Simulation summary

DFT-PBEsol run on siderite (FeCO3), on the lattice of MgCO3 finished: mean distance to the nearest neighbour = 1.455 Å, mean distance from the Fe site to its 6 nearest neighbours = 2.102 Å
DFT-PBE run on lacunar spinel GaV4S8 in F-43m, #216, +2.4% uniaxial strain along [001], other dimensions held finished: mean distance to the nearest neighbour = 2.313 Å, shortest distance from S to its first shell of neighbours = 2.308 Å, longest distance from S to its first shell of neighbours = 2.587 Å
DFT-PBE run on cubic SnKCsCl6 in F-43m, #216, -2.4% uniaxial strain along [001], other dimensions held finished: mean distance to the nearest neighbour = 2.741 Å, shortest distance from Sn to its first shell of neighbours = 2.468 Å, longest distance from Sn to its first shell of neighbours = 2.477 Å
DFT-PBE run on monoclinic Pd4GeSi3 in Pm, #6, +2% uniaxial strain along [100], other dimensions held finished: mean distance to the nearest neighbour = 2.484 Å, shortest distance from Ge to its first shell of neighbours = 2.551 Å, longest distance from Ge to its first shell of neighbours = 2.892 Å
r2SCAN+D3(BJ) run on In4Ga4SSe7 in P3m1, +1.5% biaxial strain in the (0001) plane, other dimensions held finished: mean distance to the nearest neighbour = 2.544 Å, shortest distance from Se to its first shell of neighbours = 2.507 Å, longest distance from Se to its first shell of neighbours = 2.622 Å
DFT-PBE run on rhombohedral Nb2NaKO6 in R3m, #160, +1.2% shear strain between [0001] and [1-100] finished: mean distance to the nearest neighbour = 2.031 Å, shortest distance from Na to its first shell of neighbours = 2.543 Å, longest distance from Na to its first shell of neighbours = 2.570 Å
PBE+D3(BJ) run on W3MoSe5Te3 in Pm, +1.8% shear strain between [010] and [001] finished: mean distance to the nearest neighbour = 2.579 Å, shortest distance from Te to its first shell of neighbours = 2.698 Å, longest distance from Te to its first shell of neighbours = 2.712 Å
DFT-PBEsol run on BaSn3O4, sheet, on the lattice of PbSn3O4 finished: mean distance to the nearest neighbour = 2.180 Å, height between the outermost atoms = 2.581 Å, mean distance from the Ba site to its 4 nearest neighbours = 2.477 Å
DFT-PBEsol run on TiPdZn2 in P4/mmm, +1.6% biaxial strain in the (100) plane, other dimensions held finished: mean distance to the nearest neighbour = 2.652 Å, shortest distance from Pd to its first shell of neighbours = 2.616 Å, longest distance from Pd to its first shell of neighbours = 2.616 Å
DFT-PBE run on Sn2PtS4Se2, sheet, -1.6% biaxial strain in its plane finished: mean distance to the nearest neighbour = 2.493 Å, height between the outermost atoms = 3.062 Å, shortest distance from Se to its first shell of neighbours = 2.522 Å, longest distance from Se to its first shell of neighbours = 2.691 Å
DFT-PBEsol run on rhombohedral Pd4Au in R-3m, #166, on the lattice of AuAg4 finished: mean distance to the nearest neighbour = 2.833 Å, mean distance from the Pd site to its 12 nearest neighbours = 2.860 Å
DFT-PBE run on monoclinic Ga2S3 in Cc, #9, +2.25% shear strain between [100] and [010] finished: mean distance to the nearest neighbour = 2.287 Å, shortest distance from S to its first shell of neighbours = 2.241 Å, longest distance from S to its first shell of neighbours = 2.379 Å
DFT-PBEsol run on orthorhombic V2O5 in Pmma, #51, on the lattice of Ta2O5 finished: mean distance to the nearest neighbour = 1.812 Å, mean distance from the V site to its first shell of neighbours = 2.022 Å
DFT (LDA) run on rhombohedral ZnMgGe2O6 in R3, #146, on the lattice of MgZnSn2O6 finished: mean distance to the nearest neighbour = 1.974 Å, mean distance from the Ge site to its 6 nearest neighbours = 1.971 Å
DFT-r2SCAN run on CdI2, isolated sheet finished: mean distance to the nearest neighbour = 3.015 Å, height between the outermost atoms = 3.434 Å, lattice constant a = 4.292 Å, mean distance from the I site to its 3 nearest neighbours = 3.015 Å
DFT-PBE run on hexagonal AlRbSiO4 in P63, #173, on the lattice of KAlSiO4 finished: mean distance to the nearest neighbour = 1.847 Å, mean distance from the Rb site to its 9 nearest neighbours = 3.024 Å
DFT-PBEsol run on Ti3W2Al11 in P4mm, -2.4% uniaxial strain along [110], other dimensions held finished: mean distance to the nearest neighbour = 2.652 Å, shortest distance from Al to its first shell of neighbours = 2.651 Å, longest distance from Al to its first shell of neighbours = 2.860 Å
DFT-PBEsol run on monoclinic Nb2TiHfN4 in P2/m, #10, +1.5% biaxial strain in the (001) plane, other dimensions held finished: mean distance to the nearest neighbour = 2.184 Å, shortest distance from Hf to its first shell of neighbours = 2.200 Å, longest distance from Hf to its first shell of neighbours = 2.202 Å
DFT-PBEsol run on tetragonal NbTiBa2O6 in P4/mmm, #123, on the lattice of Sr2TiNbO6 finished: mean distance to the nearest neighbour = 2.128 Å, mean distance from the Ba site to its 12 nearest neighbours = 2.800 Å
DFT-PBE run on hexagonal Ni2SeS in P-6m2, #187, on the lattice of V2SeS finished: mean distance to the nearest neighbour = 2.497 Å, mean distance from the Ni site to its 7 nearest neighbours = 2.554 Å
DFT-r2SCAN run on CdBr2, isolated sheet, on the lattice of CdCl2 finished: mean distance to the nearest neighbour = 2.768 Å, height between the outermost atoms = 3.287 Å, mean distance from the Br site to its 3 nearest neighbours = 2.768 Å
DFT-PBE run on rhombohedral AlGa2ScO6 in R3, #146, +2.4% shear strain between [11-20] and [1-100] finished: mean distance to the nearest neighbour = 1.938 Å, shortest distance from Sc to its first shell of neighbours = 2.038 Å, longest distance from Sc to its first shell of neighbours = 2.214 Å
PBE+D3(BJ) run on trigonal PtHfSSe3 in P3m1, #156, +4.5% shear strain between [11-20] and [0001] finished: mean distance to the nearest neighbour = 2.547 Å, shortest distance from Se to its first shell of neighbours = 2.504 Å, longest distance from Se to its first shell of neighbours = 2.685 Å
DFT-PBEsol run on CdZnSi2S6 in R3, +2.25% shear strain between [11-20] and [1-100] finished: mean distance to the nearest neighbour = 2.276 Å, shortest distance from Cd to its first shell of neighbours = 2.533 Å, longest distance from Cd to its first shell of neighbours = 2.539 Å
DFT-PBEsol run on kesterite-type ZnCu2GeSe4, -3% uniaxial strain along [110], other dimensions held finished: mean distance to the nearest neighbour = 2.367 Å, shortest distance from Zn to its first shell of neighbours = 2.410 Å, longest distance from Zn to its first shell of neighbours = 2.417 Å
DFT-r2SCAN run on hexagonal GaLi2 in P-62m, #189 (remark: doubtful) finished: mean distance to the nearest neighbour = 2.668 Å, lattice constant a = 7.826 Å, mean distance from the Li site to its first shell of neighbours = 2.845 Å
DFT-PBE run on tetragonal PtPdCo in I4mm, #107, on the lattice of CoPdNi finished: mean distance to the nearest neighbour = 2.524 Å, mean distance from the Pt site to its 12 nearest neighbours = 2.630 Å
DFT-PBEsol run on hexagonal CaNa4CS in P-6m2, #187, +3% shear strain between [11-20] and [0001] finished: mean distance to the nearest neighbour = 2.682 Å, shortest distance from C to its first shell of neighbours = 2.594 Å, longest distance from C to its first shell of neighbours = 2.594 Å
DFT-PBE run on orthorhombic PtSi in Pnma, -3.6% biaxial strain in the (001) plane, other dimensions held finished: mean distance to the nearest neighbour = 2.411 Å, shortest distance from Si to its first shell of neighbours = 2.411 Å, longest distance from Si to its first shell of neighbours = 2.752 Å
DFT-PBEsol run on klockmannite CuSe, +2.4% uniaxial strain along [0001], other dimensions held finished: mean distance to the nearest neighbour = 2.361 Å, shortest distance from Cu to its first shell of neighbours = 2.291 Å, longest distance from Cu to its first shell of neighbours = 2.486 Å
DFT-PBEsol run on W4MoN5 in P-6m2, +2% biaxial strain in the (0001) plane, other dimensions held finished: mean distance to the nearest neighbour = 2.194 Å, shortest distance from N to its first shell of neighbours = 2.165 Å, longest distance from N to its first shell of neighbours = 2.242 Å
DFT-PBE run on ReWO6, isolated sheet, +1.2% biaxial strain in its plane finished: mean distance to the nearest neighbour = 1.817 Å, height between the outermost atoms = 6.294 Å, shortest distance from W to its first shell of neighbours = 1.692 Å, longest distance from W to its first shell of neighbours = 1.988 Å